Computed values

Task: estimate the r²SCAN result for an O atom (bonded to 2 In and 1 Ga; 3.40 Å from the defect) at interstitial H (charge -1; as H on metal; nearest metals Ga at 1.5 Å, In at 2.3 Å, Ga at 3.2 Å, In at 3.3 Å and Ga at 3.3 Å) in In-Ga-O in the amorphous phase (In:Ga at. ratio 1:1) (remark: such values missed their lab check; a learned potential made the glass; usually not the lowest form at this charge).
Answer: ¹⁷O quadrupole coupling constant (C_Q) 4.83 MHz and asymmetry parameter of the nuclear quadrupole interaction 0.66

Q: What does LAK on r2SCAN geometries give for an O atom (bonded to 1 In and 3 Zn; 1.69 Å from the defect) at interstitial H (charge +1; as a hydroxyl; nearest metals Zn at 2.4 Å, Zn at 2.4 Å, Zn at 2.5 Å, Zn at 2.6 Å and Zn at 2.7 Å) in In-Zn-O in the amorphous phase (In:Zn at. ratio 1:5) (remark: such values missed their lab check; a learned potential made the glass; includes a lasting rearrangement of the glass)?
A: The ¹⁷O quadrupole coupling constant (C_Q) is 0.76 MHz.

Q: What does DD-PBE0 on HSE06 geometries give for a Bi substitutional next to a C substitutional in Ge (at the measured lattice, charge 0, spin 1/2, about C3v symmetry, nucleus: Ge with 4 Ge at 2.44 to 2.46 Å, 3.65 Å from the atom with the most spin, mean of 3 alike)?
A: The local spin population from Voronoi analysis is 0.013 electrons.

Task: estimate the RPBE//rev-vdW-DF2 result for the reaction H2* → 2 H* on Al/Ni-terminated NiAl(110) precovered with 14.9 H per nm² (0.94 nm² cell) (remark: DFT didn't follow the whole path).
Answer: barrier height from the adsorbed reactant to the transition state 0.51 eV and TS energy vs. gas-phase reactant 0.46 eV

Task: estimate the HISS result for a near-interface C dangling bond with three Si neighbours in SiO₂ on the polar 4H-SiC surfaces (0.8 Å into the 4H-SiC from interface 2, the C face, (000-1), of 4H-SiC against SiO2, total charge 0, reaction: C• + H2 → C-H + H) (remark: one path at one site in one model; the same calculation in HSE06 missed its lab check).
Answer: ΔE of reaction, isolated reactants to isolated products 0.15 eV

Task: estimate the r2SCAN molecular dynamics result for one impact of a neutral 25 eV Ar atom on α-cristobalite SiO2(101) with 4.9 F per nm² (incident along the normal, aimed at a point 0.1 Å from the highest Si atom, on a line that passes 0.72 Å from F 1.3 Å above the top and 0.10 Å from Si 0.1 Å below the top, slab at 0 K, depths below the host's highest atom, negative above it) (remark: one trajectory, not a mean).
Answer: potential energy change at 68.2 fs 13.34 eV, potential energy change at 111.5 fs 13.46 eV, potential energy change at 155.4 fs 14.50 eV, potential energy change at 176.4 fs 12.53 eV, potential energy change at 219.1 fs 11.72 eV and potential energy change at 261.5 fs 11.38 eV

Task: estimate the LAK on r2SCAN geometries result for an O atom (bonded to 1 In and 3 Zn at 1.95 to 2.14 Å) in amorphous In-Zn oxide (In:Zn = 1:2) (defect-free, quenched sample 7) (remark: such values missed their lab check; a learned potential made the glass).
Answer: ¹⁷O quadrupole coupling constant (C_Q) 2.24 MHz

Task: estimate the r2SCAN+rVV10 result for the band of the Si-N stretch of NH bonded to Hf and Si (one mode per cell) at the reacting site before the step N-Hf(NH2)(NEtMe)2* + NH3 → N-Hf(NH2)2(NEtMe)* + HNEtMe (earlier: Hf(NEtMe)4 binds at N-H and loses NEtMe as HNEtMe, then NH3 replaces the grafted group's NEtMe with NH2, releasing HNEtMe) on β-Si3N4(0001) with 6.0 NH2 and 6.0 NH per nm² (1.5 nm² cell).
Answer: mean bond distance of the stretching bonds 1.702 Å, Cartesian interatomic force constant along the bond 21.3 eV/Å² and portion of the band attributable to the stated motion 45 %

Task: estimate the HSE result for a Rh substitutional on Mg in ordered Mg₀.₅Zn₀.₅Se [P-4m2] (an ordered alloy) (remark: less sure for a partly filled d or f shell; the host's gap may be too narrow).
Answer: transition level ε(0/1+) measured from the VBM 0.58 eV, donor ionization energy (0/1+) 2.36 eV, acceptor ionization energy (1−/0) 2.26 eV and transition level ε(1−/0) measured down from the CBM 0.68 eV

Task: estimate the harmonic transition-state theory on rev-vdW-DF2 result for the reaction MoO2Cl2* + B* → MoO2Cl* + BCl* on Mo(321) precovered with 16.2 B per nm² (1.11 nm² cell) (remark: this method missed its lab check on clean surfaces' barriers; it may split as it lands; the barrier may be far too high, as the path may not begin at the reactant's lowest pose; the surface itself rearranges; the layer rearranges into a higher form than its reference, and a lower one may exist; the search may have missed a lower arrangement of the layer; may be too fast, as any rise to the separated fragments isn't counted).
Answer: base-10 logarithm of the per-site forward rate constant in s⁻¹ at 200 °C and unit coverages -2.0, base-10 logarithm of the per-site forward rate constant in s⁻¹ at 300 °C and unit coverages 0.6 and base-10 logarithm of the per-site forward rate constant in s⁻¹ at 400 °C and unit coverages 2.5

Task: estimate the r2SCAN+rVV10 result for W/Cu(2 ML)/Ru(0001) (single adatom, pseudomorphic film) (remark: functionals disagree on its spin; the added element's arrangement is assumed).
Answer: d_min(adatom–Cu) at the saddle point of the lowest-energy hopping path 2.44 Å, height h at the TS of the most favorable hop, above the top atom of the clean surface 1.70 Å, Bader charge in the transition state (TS) of the easiest hop 0.24 e and absolute value of the Hirshfeld-projected spin moment on the adatom, easiest-hop TS 3.50 Bohr magnetons

Q: What does HSE06 on r2SCAN geometries give for an O atom (bonded to 2 In and 1 Ga; 3.37 Å from the defect) at an O vacancy with one H 3.0 Å away (charge -1; as H on metal; the missing O was bonded to 2 In and 1 Zn; the metals nearest to the vacant site are In at 1.4 Å, In at 2.4 Å, Zn at 2.6 Å, Ga at 3.1 Å and In at 3.7 Å) in amorphous InGaZnO₄ with a low mass density of 4.75 g cm⁻³ (remark: such values missed their lab check; a learned potential made the glass; metals trap two of the electrons, and in HSE06 such forms are almost never as stable as charge +1)?
A: The ¹⁷O quadrupole coupling constant (C_Q) is 5.30 MHz.